SnHfSSe3 (Pm, No. 6), two-dimensional structure, 2L / HSE06+D3(BJ) / theoretical band gap 0.47 eV
(100) GaIn5As2Sb4 surface (C2, No. 5), 13.4 Å slab / r2SCAN / mean distance to the nearest neighbour 2.662 Å / distance between the film's outermost nuclei 11.86 Å / shortest distance between two atoms 2.544 Å
Fe2PdNi6 (C2/m) / r2SCAN (remark: doubtful: it includes the strain energy of another functional's geometry) / formation energy -0.06 eV/atom
Pb2CdS2Se (I4/mmm), Al substituting for Pb, 1 in 10 / LDA / density of states within about 0.4 eV of the Fermi level 0.168 states/eV per atom
(11-20) ZnNiBa2 surface (R3m, No. 160), 4.3 Å slab / WC / density of states within about 0.2 eV of the Fermi level 0.450 states/eV per atom
In2Ag2STeSe2 (C2, No. 5) / HSE06 / bulk modulus 47 GPa
(001) pseudobrookite TiSc2O5 surface, 20.0 Å slab / r²SCAN+D3(BJ) / theoretical smallest direct gap 3.741 eV
(110) UAs surface (Pm-3m, No. 221), 7.3 Å slab / HSE06 / density of states within about 0.2 eV of the Fermi level 0.299 states/eV per atom / spin polarisation near the Fermi level 37.05 %